Within PBEsol on HSE06 geometries, Mn on Ga's site next to interstitial F in wurtzite GaN (P63mc) (charge -1, spin 2, about Cs symmetry, nucleus: N with 1 Mn at 1.95 Å and 3 Ga at 1.95 to 1.96 Å, 1.95 Å from the atom with the most spin) is found to have an isotropic ¹⁴N hfcc of -2.55 MHz, a ¹⁴N dipolar HFCC A_dip (A∥ = A_iso + 2A_dip) of -0.57 MHz, a ¹⁴N NQCC of -0.45 MHz and a spin density integrated over the atom's Voronoi cell of 0.026 electrons.

Within RPBE//rev-vdW-DF2, CH2OH on Ru(0001) precovered with C8H12 (1,5-cyclooctadiene) at 1.3 per nm² (1.59 nm² cell, cod: 1,5-cyclooctadiene) (remark: the same calculation in rev-vdW-DF2 missed its lab check on clean surfaces; the clean surface's cell may differ in width) is found to have a change in adsorbate binding energy from the clean surface (positive = weakened, negative = strengthened) of 0.15 eV.